First-principles data

rhombohedral S2 Ta1 in R3̄m, under uniaxial strain of -3% in the [112̄0] direction, other dimensions fixed / BEEF-vdW / electronic DOS in a window of about ±0.2 eV centered on the Fermi energy 0.497 states/eV per atom / Fermi velocity averaged over the Fermi surface 5.180 10⁵ m/s / strain energy per atom 9.576 meV atom⁻¹ / uniaxial stress (+ tensile, − compressive) -4.888 GPa
tetragonal Al1 Ni2 Pd1 in P4/mmm, keeping the PdPt₂Al lattice / DFT-r2SCAN / electronic DOS in a window of about ±0.2 eV centered on the Fermi energy 0.731 states/eV per atom / Fermi velocity averaged over the Fermi surface 2.771 10⁵ m/s / degree of spin polarisation around EF -65.94 % / largest atomic spin magnetic moment 0.520 Bohr magnetons
orthorhombic Al1 Cu1 Pt3 Ti1 in Amm2 / revTPSS / electronic DOS in a window of about ±0.2 eV centered on the Fermi energy 0.590 states/eV per atom
tetragonal Ag7 Cu1 in P4/mmm, (110)-plane biaxial strain: +2%, cell clamped out of plane / DFT-r2SCAN / electronic DOS in a window of about ±0.2 eV centered on the Fermi energy 0.274 states/eV per atom / strain energy per atom 8.667 meV atom⁻¹ / avg. in-plane stress (+ = tension) 3.984 GPa
trigonal Ba1 Ir1 Pt1 S6 in P312 / DFT (LDA) / electronic DOS in a window of about ±0.2 eV centered on the Fermi energy 0.927 states/eV per atom
cubic Al7 Cd1 in Fm3̄m / DFT-r2SCAN (remark: doubtful) / electronic DOS in a window of about ±0.2 eV centered on the Fermi energy 0.322 states/eV per atom
NbTaGe in P4/nmm / DFT-PBEsol / electronic DOS in a window of about ±0.2 eV centered on the Fermi energy 0.513 states/eV per atom
SrCo2SiGe in I4mm, on the lattice of SrRh2SiGe / TM / electronic DOS in a window of about ±0.2 eV centered on the Fermi energy 0.607 states/eV per atom / degree of spin polarisation around EF 25.45 % / largest atomic spin magnetic moment 0.446 Bohr magnetons
cubic Ir1 Mg1 Mn1 Pt1 in F4̄3m / DFT-PBEsol (remark: not the ground state) / electronic DOS in a window of about ±0.2 eV centered on the Fermi energy 0.604 states/eV per atom / Fermi velocity averaged over the Fermi surface 2.166 10⁵ m/s / degree of spin polarisation around EF 79.62 % / VRH shear modulus G 76.83 GPa / isotropic Young's modulus in the Voigt–Reuss–Hill (VRH) scheme 202.3 GPa / c11 234.7 GPa
simple cubic P, at p = 10 GPa / rVV10 / electronic DOS in a window of about ±0.2 eV centered on the Fermi energy 0.309 states/eV per atom / Fermi velocity averaged over the Fermi surface 15.74 10⁵ m/s
cubic Cd1 Se2 in Fm3̄m / WC / electronic DOS in a window of about ±0.2 eV centered on the Fermi energy 0.734 states/eV per atom / Fermi velocity averaged over the Fermi surface 7.217 10⁵ m/s
TaTi2S4Se2 in P3m1 / r²SCAN+D3(BJ) / electronic DOS in a window of about ±0.2 eV centered on the Fermi energy 0.510 states/eV per atom
tetragonal Ag2 Ga2 Y1 in I4/mmm, at p = 5 GPa / SCAN+rVV10 / electronic DOS in a window of about ±0.2 eV centered on the Fermi energy 0.477 states/eV per atom
BaPbRuGe2 in I4mm / optB88-vdW / electronic DOS in a window of about ±0.2 eV centered on the Fermi energy 0.698 states/eV per atom
cubic Sn1 Ti3 in Pm3̄m, (110)-plane biaxial strain: +2.4%, cell clamped out of plane / r²SCAN+SOC / electronic DOS in a window of about ±0.2 eV centered on the Fermi energy 1.272 states/eV per atom / Fermi velocity averaged over the Fermi surface 1.767 10⁵ m/s / strain energy per atom 17.87 meV atom⁻¹ / avg. in-plane stress (+ = tension) 6.328 GPa
hexagonal Ni1 P1 W1 in P6̄2m, under uniaxial strain of -3.6% in the [0001] direction, other dimensions fixed / mBEEF / electronic DOS in a window of about ±0.2 eV centered on the Fermi energy 0.647 states/eV per atom